Calculated properties

r²SCAN predicts that SrGe2 (space group R-3m) has a lattice constant a of 4.114 Å and a lattice constant c of 31.93 Å. HSE predicts that tetragonal V2CoPd (space group P4/mmm, No. 123) has a computed band gap of 0.00 eV. r²SCAN+rVV10 gives a neutral H interstitial in FeSO4 (space group Pnma) (48-atom cell) a net spin moment of the cell of 31 μB and a largest spin moment on one atom of 3.497 μB. r²SCAN+D3(BJ) gives an isolated sheet of monoclinic SnPtO4 (space group C2/m, No. 12) (2-layer slab) a cleavage energy of 0.51 J/m2. PET-OMAD-S+D3(BJ) (machine-learned potential) gives monoclinic Al2Ga6TeS5Se2 (space group Cm, No. 8) a bulk modulus of 38 GPa. HSE gives monoclinic Ba2ThCu2Se5(0 1 0) surface (space group C2/m, No. 12) (4.2 Å thick layer) a computed smallest direct gap of 2.688 eV. HSE gives monoclinic Cs4RhO4(0 1 0) surface (space group C2/m, No. 12) (9.9 Å thick layer) a surface energy of 0.40 J/m2. GGA-PBEsol gives a Ge-for-Mn substitution in τ-MnAl (space group P4/mmm, No. 123) (1 out of 16) a substitution energy of 0.91 eV. r²SCAN+D3(BJ) predicts that In substituting for Si in SiSSe (space group Cmmm) (1 in 8) has a lattice constant a of 7.670 Å, a lattice constant b of 10.99 Å, a lattice constant c of 3.554 Å, a mean distance from the doped site to its 4 nearest neighbours of 2.519 Å and a change in volume per atom of 0.946 %. GGA-PBEsol gives orthorhombic Cu2SnS3(1 0 0) surface (space group Cmc21, No. 36) (11.4 Å thick layer) an electron affinity of 4.59 eV. GGA-PBEsol predicts that a neutral H interstitial in SrPtSb (space group P-6m2) (24-atom cell, from the pure elements) has a formation energy of -0.18 eV. optB86b-vdW gives monoclinic TiNb4(1 1 0) surface (space group C2/m, No. 12) (13.0 Å thick layer) a density of states within about 0.2 eV of the Fermi level of 1.541 states/eV per atom. GGA-PBEsol predicts that PbSe (space group P63/mmc) has a formation energy of -0.49 eV/atom. As measured, PbSe (Fm-3m) has a formation enthalpy of -99.6 kJ/mol, or -0.516 eV/atom. PBEsol+D3(BJ) predicts that I substituting for Br in a sheet of C3NH5Br (25% I) (remark: doubtful) has an ionization energy of 6.47 eV. PET-MAD-S 1.6 (machine-learned potential) predicts that rhombohedral Cs4BeP2 (space group R-3m, No. 166) has a bulk modulus of 15 GPa. GGA-PBEsol predicts that trigonal MgInVCl6(11-20) surface (space group P312, No. 149) (9.5 Å thick layer) (remark: doubtful: the result may have an error that comes from the set-up or the analysis) has a largest spin moment on one atom of 1.919 μB. OFR2 predicts that a neutral Sn-on-Ca antisite defect (site 2 of 2) in tetragonal Ca3LaSn12 (space group P4/mmm, No. 123) (32-atom host supercell, chemical potentials taken from the elemental phases) (remark: doubtful: it includes the strain energy of another functional's geometry) has a formation energy of 2.36 eV. HSE gives In3GaSb2As2 (space group Amm2) a hole mass (harmonic mean over directions) of 0.126 m_e and an energy of mixing from In3GaAs4 and In3GaSb4 in the Amm2 structure of 3.505 meV/atom. TM predicts that tetragonal Ta6Mo (space group I4/mmm, No. 139) has a density of states within about 0.4 eV of the Fermi level of 1.182 states/eV per atom. DFT-LDA gives a Hf-for-Y substitution in orthorhombic CaY2O4 (space group Cmcm, No. 63) (1 out of 8) (remark: doubtful: it includes the strain energy of another functional's geometry) a substitution energy of 0.68 eV. r²SCAN gives hexagonal TiTaAlN (space group P-6m2, No. 187) a density of states within about 0.2 eV of the Fermi level of 0.385 states/eV per atom. r²SCAN+SOC gives tetragonal Ca3W2N6(1 0 1) surface (space group I4/mmm, No. 139) (7.6 Å thick layer) (remark: doubtful: it includes the strain energy of another functional's geometry) a surface energy of 1.05 J/m2. BEEF-vdW predicts that a Ta-for-Zr substitution in trigonal Zr2N2Te (space group P-3m1, No. 164) (1 out of 12) has a density of states within about 0.4 eV of the Fermi level of 0.147 states/eV per atom. GGA-PBEsol gives tetragonal Pd2InO4 (space group I41/a, No. 88) a density of states within about 0.4 eV of the Fermi level of 0.357 states/eV per atom.